tetragonal Ce$_2$FeRuSi$_2$ [P-4m2, no. 115] by MACE-MPA-0 (machine-learned potential) → Hill-averaged shear modulus G$_H$ 28.11 GPa, modulus of elasticity (Hill average) 72.98 GPa, C$_{11}$ 154.1 GPa, C$_{12}$ 72.20 GPa, C$_{13}$ 25.90 GPa, C$_{33}$ 62.71 GPa
tetragonal Co$_7$CuN$_2$ [P4/mmm, no. 123] by SevenNet-l3i5 (machine-learned potential) → Hill-averaged shear modulus G$_H$ 54.78 GPa, modulus of elasticity (Hill average) 150.2 GPa, C$_{11}$ 245.3 GPa, C$_{12}$ 138.7 GPa, C$_{13}$ 173.5 GPa, C$_{33}$ 327.7 GPa
trigonal Co$_2$PtCu$_4$Al$_3$ [P3m1, no. 156] by MACE-MPA-0 (machine-learned potential) → Hill-averaged shear modulus G$_H$ 40.90 GPa, modulus of elasticity (Hill average) 110.2 GPa, C$_{11}$ 174.8 GPa, C$_{12}$ 109.7 GPa, C$_{13}$ 59.53 GPa, C$_{33}$ 272.6 GPa
trigonal LaMnSbO$_6$ [P312, no. 149] by rVV10+U → Hill-averaged shear modulus G$_H$ 56.15 GPa, modulus of elasticity (Hill average) 147.8 GPa, C$_{11}$ 240.5 GPa, C$_{12}$ 112.4 GPa, C$_{13}$ 90.50 GPa, C$_{33}$ 167.1 GPa